Compound & Space group & Case & Functional & Hole conductivity effective mass (directional harmonic mean) [m0] \\
\hline
SrSeS & Cmme & 2 + 2 superlattice & r²SCAN & 0.843 \\